Calculated properties

Calculations on the Mg_Hf-V_O associate in HfO₄Zr (space group Pc, monoclinic) (O site, CN = 2 Hf + 1 Zr, ⟨d⟩ = 2.11 Å, M = 1 μB (q = -1) and 0 μB (q = -2), metastable geometry for q = -2) with r2SCAN (remark: such barriers missed their lab check, and real ones can be far lower) yield a classical activation energy for electron capture at charge -1, from the CC diagram of 0.03 eV and an electron capture barrier from Marcus theory (initial charge state -1) of 0.04 eV.
With HSE06, we obtain for the Cl_C-Hᵢ associate in 4H-CSi (space group P6₃mc, hexagonal) (at a hexagonal (h) C lattice site, total spin moment 0 μB in the 0 charge state and 1 μB in the -1 charge state) (remark: a lower electronic state was found; the carrier changes its orbital on the way; depends on the cell's size; such barriers missed their lab check, and real ones can be far lower) a classical activation energy for electron capture at charge 0, from the CC diagram of 0.09 eV and an electron capture barrier from Marcus theory (initial charge state 0) of 0.08 eV.
With HSE06, we obtain for Hᵢ in sphalerite-type CdTe (net magnetization 1 μB (q = 0), 0 μB (q = -1)) (remark: one charge is never the lowest (negative U); one vibration describes it poorly; such barriers missed their lab check, and real ones can be far lower) a classical activation energy for electron capture at charge 0, from the CC diagram of 0.64 eV.
With r2SCAN, we obtain for N_O in bixbyite In₂O₃ (net magnetization 1 μB (q = +2), 0 μB (q = +1)) (remark: one charge is never the lowest (negative U); the host also self-traps holes; such barriers missed their lab check, and real ones can be far lower) a hole capture barrier Eb (classical, CCD, initial charge state q = +1) of 0.02 eV and a Marcus activation energy for hole capture by the defect in charge state +1 of 0.02 eV.